{"compound": "Al deposited on O-terminated diamond (111)", "method": "DFT-r2SCAN", "interfacial energy [J m-2]": -6.98}
{"compound": "IrGe (011)/Ba3As14 (011) interface", "method": "r2SCAN+rVV10", "remark": "this method failed a lab check: work of separation", "work per unit area to separate the interface into two free surfaces [J m-2]": 0.80}
{"compound": "Fd-3m ZrMo2(111) on P63/mmc Ti2AlC(0001)", "method": "r2SCAN+rVV10", "work per unit area to separate the interface into two free surfaces [J m-2]": 5.47, "minimum atom–atom distance between film and substrate [Å]": 2.79, "work function of ZrMo2 minus that of Ti2AlC [eV]": -0.02}
{"compound": "interface of La0.5Y0.5InO3 with PbSnO3 on a (001) LaInO3 substrate", "method": "a dielectric-dependent hybrid+SOC", "valence band lineup (La0.5Y0.5InO3 measured from PbSnO3) [eV]": -0.397, "computed band gap Eg of La0.5Y0.5InO3 [eV]": 4.668, "computed band gap Eg of PbSnO3 [eV]": 2.993}